Task: estimate the r²SCAN result for GaSr2BaO4F (I4/mcm).
Answer: static dielectric constant 14